Simulation summary

Crystal; Space group; Theory; Conduction-band effective mass [mₑ]
monoclinic Br1 C6 Cl4 N1 O1; P21, No. 4; DFT-LDA; 4.72